Calculated properties

Al(N3)Cl2 (space group C2/m)
functional: r2SCAN+rVV10
lowest optical vibration: 123 cm⁻¹
highest vibration at Γ, with the longitudinal shift: 2391 cm⁻¹
total width of the hyperbolic ranges: 416 cm⁻¹
lowest polar vibration: 188 cm⁻¹

Mg2ScTaO6 (space group R3), gap: G0W0
functional: G₀W₀@r2SCAN
calculated least direct gap by G0W0, before the exciton: 7.18 eV